Computed values

[HSE06 ΔSCF on r2SCAN+rVV10 geometries] aminated monoclinic HfO2(001), with 3.8 bridging NH2 and 3.8 bridging OH per nm², Mo atom (bonded to 2 O and 2 Cl, and to O of the surface) of intact adsorbed MoO2Cl2, coverage 0.95 per nm² (remark: not checked against measurements; the surface is metastable, as it has a lower form; less sure, as electrons probably drifted into a level that the hole pulls down; less sure for a transition metal in a compound): core-level Mo 3d5/2 binding-energy shift (relative to Mo bonded to 2 O and 2 Cl in gaseous MoO2Cl2) = -2.65 eV
[r2SCAN ΔSCF on r2SCAN+rVV10 geometries] α-cristobalite SiO₂ (101) with silanol number αOH = 4.9 nm⁻² (single silanols), Mo atom (in a molecule with no bond to the surface; bonded to 12 C) of intact adsorbed Mo(C6H6)2, coverage 0.61 per nm² (remark: not checked against measurements; less sure for a transition metal in a compound): core-level Mo 3d5/2 binding-energy shift (relative to Mo bonded to 12 C in gaseous Mo(C6H6)2) = 0.18 eV, initial-state part of the Mo 3d5/2 shift (relative to Mo bonded to 12 C in gaseous Mo(C6H6)2) = 0.80 eV, final-state (screening) part of the Mo 3d5/2 shift (relative to Mo bonded to 12 C in gaseous Mo(C6H6)2) = -0.62 eV
[r2SCAN ΔSCF on r2SCAN+rVV10 geometries] bare diamond(100), with symmetric dimers (2×1), Mo atom (bonded to 2 O and 2 Cl, and to 2 C of the surface) of intact adsorbed MoO2Cl2, coverage 0.99 per nm² (remark: not checked against measurements; partly dissociated, with a bond stretched by over 18%; less sure, as electrons probably drifted into a level that the hole pulls down; less sure for a transition metal in a compound): core-level Mo 3d5/2 binding-energy shift (relative to Mo bonded to 2 O and 2 Cl in gaseous MoO2Cl2) = -3.33 eV, final-state (screening) part of the Mo 3d5/2 shift (relative to Mo bonded to 2 O and 2 Cl in gaseous MoO2Cl2) = -2.74 eV